First-principles data

We ran GGA-PBEsol on Zn2GeTe4 in I-42m (remark: doubtful) and found that its average ε_∞ is 12.23 and its directionally averaged long-wavelength refractive index is 3.498.